Calculated properties

| formula | system | method | remark | length of the breaking Zn-O bond in the transition state [Å] | Bader charge on the adsorbate in the transition state (net) [e] | ZPVE correction to the forward barrier height [eV] |
|---|---|---|---|---|---|---|
| reaction Zn(hfac)* → Zn* + hfac* on Ru(0001) | hfac: hexafluoroacetylacetonate | rev-vdW-DF2 | the saddle has no imaginary mode on a rigid slab; an earlier saddle may be higher | 2.53 | -1.10 | -0.02 |